RbTlSiS3 (C2/m)
functional: r²SCAN+rVV10
volume: 27.7 Å³/atom

intermetallic V4Cr3Ru2 (P-3m1)
functional: r2SCAN meta-GGA
volume: 13.2 Å³/atom

intermetallic Y2Zn6Al (C2/m)
functional: r2SCAN meta-GGA
volume: 17.8 Å³/atom

C16H26Cu2N4O12 (P-1)
functional: r²SCAN+rVV10
volume: 8.9 Å³/atom

NiRh2Ir9 (P4/mmm)
functional: r2SCAN meta-GGA
volume: 13.9 Å³/atom

intermetallic CaY2Rh3 (P4/mmm)
functional: r2SCAN meta-GGA
volume: 19.9 Å³/atom

intermetallic Sr2ScAg3Sn4 (P-4m2)
functional: r2SCAN meta-GGA
volume: 26.2 Å³/atom

Sc5Mg2NiPd2 (P4/mbm)
functional: r2SCAN meta-GGA
volume: 20.4 Å³/atom

K2As2Se3S (P1)
functional: r²SCAN+rVV10
volume: 29.7 Å³/atom

stillwellite-type NdSiBO5 (P3_1)
functional: r2SCAN meta-GGA
volume: 11.2 Å³/atom

HfZrNiP (hafnium zirconium nickel phosphide) (P2_1/m)
functional: r2SCAN meta-GGA
volume: 16.4 Å³/atom

Na4NiRuO6 (sodium nickel ruthenium oxide) (C2)
functional: r²SCAN+U
volume: 10.8 Å³/atom